Simulation summary

PBEsol run on trigonal Hf3C2N (space group P-3m1), neutral N-on-C antisite defect, 54-atom cell, from the pure elements finished: E_form = -1.8 eV
optB88-vdW run on tetragonal Ti2NbAl9 (space group I4/mmm), neutral Al-on-Nb antisite defect, 48-atom cell, from the pure elements (remark: doubtful: it includes the strain energy of another functional's geometry) finished: E_form = 2.2 eV
PBEsol run on CaAu5GaGe (space group Imm2) (remark: doubtful: the cell and its end members may not have kept one structure) finished: energy of mixing ΔE_mix (reference states: CaAu5Ga2 and CaAu5Ge2, both in space group Immm) = 0.265 meV atom⁻¹
PET-MAD-S 1.6 (machine-learned potential) run on tetragonal WPt6Au (space group P4/mmm), neutral Pt-on-W antisite defect, 32-atom cell, from the pure elements finished: E_form = 1.1 eV
MACE-MPA-0 (machine-learned potential) run on MgPtPdAl (space group F-43m), (110) surface, 13.1 Å film finished: surface energy = 1.0 J/m2
OFR2 run on AgTe3I (space group Pmna), Bi substituting for Te (3-fold site), 1 in 24 finished: calculated widest gap in the density of states around EF = 0.714 eV, calculated ε(lowest unoccupied) − ε(highest occupied) = 0.000 eV
r2SCAN run on tetragonal Ru2Al3 (space group I4/mmm) finished: electronic DOS in a window of about ±0.4 eV centered on the Fermi energy = 0.295 states/eV per atom
MACE-MPA-0 (machine-learned potential) run on orthorhombic magnesium metasilicate perovskite, Mg-site Ti, 1 in 8 finished: substitution energy E_sub = 0.7 eV
BEEF-vdW run on hexagonal ZrCrAlC (space group P-6m2), (11-20) slab, 7.7 Å film (remark: doubtful) finished: work function φ = 3.5 eV
r2SCAN run on Au8Ag3Al2 (space group Cmmm), (010) surface, 14.9 Å film (remark: doubtful) finished: work function φ = 4.3 eV
r2SCAN run on monoclinic Ba3Cu2Si4 (space group C2/m), neutral Si interstitial, 27-atom cell finished: displacement d_max of the most displaced host atom = 1.954 Å
r2SCAN run on trigonal SrMgAu2Ga2 (space group P-3m1), Mg-site In, 1 in 9 finished: lattice parameter a = 4.465 Å, lattice constant c = 7.458 Å, average bond length at the dopant site (12 nearest neighbors) = 2.993 Å, volume change per atom = 0.164 %
AM05 run on L12 Pt3In (space group Pm-3m), In-site Hg, 1 in 8 finished: electronic DOS in a window of about ±0.4 eV centered on the Fermi energy = 0.743 states/eV per atom
B1WC run on rhombohedral rubidium monoxide (Rb2O) (space group R-3m), neutral H in an interstitial position, 24-atom cell (remark: doubtful) finished: net spin magnetization integrated over the cell = 0.500 μB, maximum local spin moment = 0.007 μB
SOGGA11 run on orthorhombic Rb2CoSe2 (space group Ibam), neutral Co interstitial, 30-atom cell (remark: not the ground state) finished: net spin magnetization integrated over the cell = 19 μB, maximum local spin moment = 2.278 μB
MACE-MPA-0 (machine-learned potential) run on orthorhombic TiMoAl4 (space group Imma) finished: isotropic shear modulus μ (Hill approximation) = 65.68 GPa, E_VRH = 170.0 GPa, Poisson's ratio (Voigt–Reuss–Hill average) = 0.294, polycrystalline P-wave velocity = 7.043 km s⁻¹, S-wave velocity of the polycrystalline material = 3.804 km s⁻¹, θD from elastic constants = 508.6 K
r2SCAN run on orthorhombic RePt3Fe4 (space group Fmm2) (remark: not the ground state; doubtful) finished: magnetic moment = 1.3 μ_B/atom
r2SCAN run on Y8RuCu2, (110) film, about 10 Å thick (on the ordered crystal's own axes), with La for the outermost Y (remark: doubtful) finished: work function φ = 2.9 eV
PET-OMAD-S (machine-learned potential) run on triclinic Sc15Mo3N16F2 (space group P1), far pair finished: E_int of the pair (< 0 for attraction) = 0.054 eV
PBEsol run on Ga2V2O7 (space group C2/m), (010) surface, 12.8 Å film finished: magnetic moment = 0.2 μ_B/atom
rMS-RPBEl run on YScO3 (space group R-3), neutral F interstitial, 40-atom cell, from the pure elements (remark: doubtful: it includes the strain energy of another functional's geometry) finished: E_form = -0.3 eV
HSE06 run on tetragonal Cu2SiSe4 (space group I-42m), neutral Cu-on-Si antisite defect, 35-atom cell, from the pure elements (remark: doubtful: it includes the strain energy of another functional's geometry) finished: E_form = 2.7 eV
HSE12 run on orthorhombic Ag3CuIn (space group Pnma) finished: electronic DOS in a window of about ±0.4 eV centered on the Fermi energy = 0.219 states/eV per atom
PBEsol run on cubic potassium bismuthide, Bi-site Sb, 1 in 8 finished: substitution energy E_sub = -0.1 eV
HSE06 run on triclinic Cu4Cd2Si2Te5S3 (space group P1) finished: energy of mixing ΔE_mix (reference states: Cu2CdSiS4 and Cu2CdSiTe4, both in space group Pmn21) = 45.94 meV atom⁻¹
mBEEF run on tetragonal InGaWO6 (space group P-421m), (100) slab, 9.4 Å film finished: EA = 5.8 eV
PBEsol run on orthorhombic BaCu2HfSe4 (space group I222), (001) slab, 12.7 Å film finished: IP = 5.2 eV
HSE06 run on tetragonal Ru6NiCu2Al5 (space group P4mm) finished: electronic DOS in a window of about ±0.4 eV centered on the Fermi energy = 0.691 states/eV per atom
HSE06 run on HfTi2VN4 (space group P4mm), neutral V-on-Hf antisite, 32-atom cell finished: electronic DOS in a window of about ±0.4 eV centered on the Fermi energy = 0.261 states/eV per atom, spin polarisation near the Fermi level = -20.96 %, net spin magnetization integrated over the cell = 6.59 μB, maximum local spin moment = 1.844 μB
HSE06 run on ZrIr2Si, (001)-oriented film, about 10 Å thick (on the ordered crystal's own axes), with Ru for the outermost Ir finished: work function φ = 3.3 eV
r2SCAN run on monoclinic MgSnP2O8 (space group C2/m) finished: cell volume per atom = 11 Å3/atom
SCAN+rVV10 run on A15 trimolybdenum silicide (space group Pm-3n), Si-site In, 1 in 8 (remark: doubtful: it includes the strain energy of another functional's geometry) finished: substitution energy E_sub = 1.8 eV